{"formula": "Hg1 S4 Si1 Zn1", "sg": "I-4", "case": "neutral sulfur monovacancy, sulfur chemical potential at its upper limit", "xc": "r2SCAN", "formation energy E_f [eV]": 1.96}
{"formula": "N3 Y4", "sg": "R-3m", "case": "neutral nitrogen monovacancy, nitrogen chemical potential at its upper limit", "xc": "r2SCAN", "formation energy E_f [eV]": 4.38}
{"formula": "CuInI4", "sg": "I-4", "case": "neutral I vacancy, I-rich", "xc": "r2SCAN+rVV10", "formation energy E_f [eV]": 2.05}
{"formula": "Ag4 La3 Sn4", "sg": "Immm", "case": "neutral lanthanum monovacancy, lanthanum chemical potential at its upper limit", "xc": "r2SCAN", "formation energy E_f [eV]": 3.99}
{"formula": "CuAlTeS", "sg": "Cc", "case": "neutral S vacancy, S-rich", "xc": "r2SCAN+rVV10", "formation energy E_f [eV]": 3.43}
{"formula": "C3 Ga1 Hf4", "sg": "P6_3/mmc", "case": "neutral gallium monovacancy, gallium chemical potential at its upper limit", "xc": "r2SCAN", "formation energy E_f [eV]": 2.87}
{"formula": "Cu2BeSiTe4", "sg": "I-4", "case": "neutral Cu vacancy, Cu-rich", "xc": "r2SCAN+rVV10", "formation energy E_f [eV]": 0.12}
{"formula": "petzite Ag3AuTe2", "case": "neutral silver monovacancy, silver chemical potential at its upper limit", "xc": "r2SCAN+rVV10", "formation energy E_f [eV]": 0.31}
{"formula": "Pb2IrO6", "sg": "Pnnm", "case": "neutral O vacancy, O-rich", "xc": "r2SCAN", "formation energy E_f [eV]": 2.48}
{"formula": "GaAlSb2", "sg": "R3m", "case": "neutral Ga vacancy, Ga-rich", "xc": "r2SCAN", "formation energy E_f [eV]": 2.75}
{"formula": "Bi4 Cd1 Ga4 S1", "sg": "R3m", "case": "neutral sulfur monovacancy, sulfur chemical potential at its upper limit", "xc": "r2SCAN+rVV10", "formation energy E_f [eV]": 2.74}
{"formula": "Ag1 Hg1 O2", "sg": "C2/m", "case": "neutral oxygen monovacancy, oxygen chemical potential at its upper limit", "xc": "r2SCAN", "formation energy E_f [eV]": 1.00}
{"formula": "Sb1 Tb1 Te3", "sg": "R3m", "case": "neutral antimony monovacancy, antimony chemical potential at its upper limit", "xc": "r2SCAN+rVV10", "formation energy E_f [eV]": 1.30}
{"formula": "Ba3Ag4Cd4", "sg": "Immm", "case": "neutral Ba vacancy, Ba-rich", "xc": "r2SCAN", "formation energy E_f [eV]": 2.00}
{"formula": "Hf2 N1 Tl1", "sg": "P6_3/mmc", "case": "neutral nitrogen monovacancy, nitrogen chemical potential at its upper limit", "xc": "r2SCAN", "formation energy E_f [eV]": 3.96}
{"formula": "Ag1 Cu1 Ga1 In1 Te4", "sg": "I-4", "case": "neutral tellurium monovacancy, tellurium chemical potential at its upper limit", "xc": "HSE06", "formation energy E_f [eV]": 2.40}